| formula | system | theory | remark | result |
|---|---|---|---|---|
| process CH₃C(O)OOH + Si(OH)(PH₂)(SiH₃)₂ → CH₃COOH + Si(OH)(PH₂)(SiH₃)(OSiH₃) in the aqueous phase | undissociated species, c = 1 mol/L, pure H2O as implicit solvent only | DLPNO-CCSD(T)/CBS//B3LYP-D4 plus ωB97M-V/SMD solvation | checked against only a few measurements | Gibbs energy of reaction at 25 °C -534.6 kJ/mol |
| Al at the coincidence interface of Rh(111) with Al-terminated α-Al2O3(0001) | one solute atom per 0.75 nm², matched at 3:1 surface cells, rotated by 30°, Al2O3 strained by -2.2% and -2.2% | RPBE | the same calculation in r2SCAN missed its lab check; an idealized interface, with no sites tried inside the Al2O3; the cell's two interfaces act on each other across the thin layer | Rice-Wang change in the work of separation per solute atom (negative if embrittling) (solute on the Rh fracture surface) 0.08 eV |